Computed values

zinc-blende GaAs (F-43m), N on As's site next to Si on Ga's site by HSE06 hybrid DFT → net magnetic moment of the defect with charge +1 0 μ_B, net magnetic moment of the defect with charge -1 0 μ_B
hexagonal boron nitride, complex of a C-for-N substitution and a C-for-N substitution (C_N–C_N) by HSE06 hybrid DFT → net magnetic moment of the defect with charge +1 1 μ_B, net magnetic moment of the defect with charge 0 2 μ_B, net magnetic moment of the defect with charge -1 1 μ_B, net magnetic moment of the defect with charge -2 0 μ_B
β-silicon nitride (P63/m, #176), complex of a H interstitial defect and a N-site vacancy (H_i–V_N) by HSE06 hybrid DFT → net magnetic moment of the defect with charge +2 0 μ_B, net magnetic moment of the defect with charge -2 0 μ_B, net magnetic moment of the defect with charge -3 1 μ_B
alpha-Al2O3 (R-3c), Zn on Al's site next to interstitial Cu by HSE06 hybrid DFT (remark: Zn_Al–Cu_i(+2) can rearrange into a lower defect; Zn_Al–Cu_i can rearrange into a lower defect) → net magnetic moment of the defect with charge +2 2 μ_B
bixbyite indium(III) oxide, complex of a F interstitial defect and a Sn-for-In substitution (F_i–Sn_In) by HSE06 hybrid DFT → net magnetic moment of the defect with charge 0 0 μ_B
3C-SiC (F-43m), C on Si's site next to P on Si's site by HSE06 hybrid DFT → net magnetic moment of the defect with charge +1 0 μ_B
quartz (silicon dioxide) (P3221, #154), complex of a Li interstitial defect and a Si-site vacancy (Li_i–V_Si) by HSE06 hybrid DFT (remark: the host may rearrange around v_Si–Li_i(-1)) → net magnetic moment of the defect with charge -1 0 μ_B
zinc-blende SiGe, complex of a Sb-for-Si substitution and a B-for-Ge substitution (Sb_Si–B_Ge), ordered alloy phase by HSE06 hybrid DFT → net magnetic moment of the defect with charge 0 0 μ_B
monoclinic zirconium dioxide, Zr-site vacancy (V_Zr) by HSE06 hybrid DFT (remark: the host may rearrange around v_Zr(0); v_Zr can rearrange into a lower defect) → net magnetic moment of the defect with charge 0 0 μ_B
hexagonal La2O3 (P-3m1), Al on La's site next to a vacancy of O by HSE06 hybrid DFT → net magnetic moment of the defect with charge +2 0 μ_B, net magnetic moment of the defect with charge +1 1 μ_B, net magnetic moment of the defect with charge 0 0 μ_B, net magnetic moment of the defect with charge -1 1 μ_B
HZO (HfZrO4) (Pc, #7), complex of a W-for-Hf substitution and an Al-for-Zr substitution (W_Hf–Al_Zr), ordered alloy phase by HSE06 hybrid DFT (remark: some electrons of Al_Zr–W_Hf(-4) may be the host's own) → net magnetic moment of the defect with charge -4 1 μ_B
wurtzite GaN (P63mc), Al on Ga's site next to Sn on Ga's site by HSE06 hybrid DFT → net magnetic moment of the defect with charge +1 0 μ_B